| compound | symmetry | system | theory | quadrupole coupling eQVzz/h of ⁶⁹Ga [MHz] | net spin on the atom (in its Voronoi cell) [electrons] |
|---|---|---|---|---|---|
| wurtzite GaN | P6$_{3}$mc | substitutional S on the N site neighboring substitutional Ca on the Ga site, charge +1, spin 1/2, about Cs symmetry, nucleus: Ga with 4 N at 1.93 to 1.95 Å, 3.34 Å from the atom with the most spin | PBEsol on HSE06 geometries | -2.85 | -0.001 |
| beta-Ga$_{2}$O$_{3}$ | C2/m | substitutional Zn on the Ga site neighboring substitutional Ti on the Ga site, charge +1, spin 1/2, on the Ga site with 4 O at a mean 1.84 Å and the Ga site with 6 O at a mean 2.00 Å, about C1 symmetry, nucleus: Ga with 4 O at 1.83 to 1.87 Å, 3.29 Å from the atom with the most spin | DD-PBE0 on HSE06 geometries | 19.4 | -0.002 |